Q: What does PBE give for N2NbZr (space group P-6m2) (-3% (0001) biaxial strain)?
A: The strain normal to the (0001) plane is 1.529 %.